DFT results

ZrI4 [C2/c], neutral I vacancy defect (Vac(I)) (site 3 of 4), 40-atom supercell
functional: HSE06+D3(BJ)
calculated maximum gap around the Fermi energy: 1.408 eV
calculated energy gap between occupied and unoccupied states: 1.016 eV
total magnetic moment per cell: 1 Bohr magnetons
maximum local spin moment: 0.353 Bohr magnetons

VNICl3, S substituting for Cl (site 3 of 3) in a sheet, 5.56% S
functional: GGA-PBEsol
remark: doubtful
VBM depth below vacuum: 6.40 eV

MoV6Ge [Pm-3]
functional: PBEsol+DMFT
calculated band gap: 0.00 eV

(100) Al9TaTi2 surface [C2/m], 20.5 Å thin film
functional: optB88-vdW
calculated band gap: 0.00 eV

Al2Cu3Zn3Ca4 [Pm]
functional: HSEsol
calculated band gap: 0.00 eV

LaBa4O5 [I4]
functional: r²SCAN
cell parameter a: 8.621 Å
c: 5.459 Å
mass per unit volume: 6.288 g cm⁻³
avg. NN distance rNN: 2.576 Å
closest atom–atom distance: 2.473 Å

Sn2GeS2Se4 [C2/m], vanadium replacing Sn, 1/6 substitution
functional: r²SCAN+D3(BJ)-ATM
ΔE_sub: -0.60 eV

SnAg2MgS4 [P-42m]
functional: r²SCAN
calculated maximum gap around the Fermi energy: 0.940 eV
calculated energy gap between occupied and unoccupied states: 0.940 eV

BiSnCa2O6 [R3]
functional: r²SCAN
electronic DOS in a window of about ±0.4 eV centered on the Fermi energy: 0.208 states/eV per atom

(100) Ga2PdRhLa surface [P4/nmm], 6.5 Å thin film
functional: r²SCAN
electronic DOS in a window of about ±0.2 eV centered on the Fermi energy: 0.666 states/eV per atom

(10-11) In4AuNi2 surface [R-3m], 7.2 Å thin film
functional: HSE12s
remark: doubtful: it includes the strain energy of another functional's geometry
specific surface energy: 0.84 J m⁻²

akimotoite (MgSiO3) [R-3], Pd substituting for Si, 1 in 14
functional: r²SCAN
ΔE_sub: 7.66 eV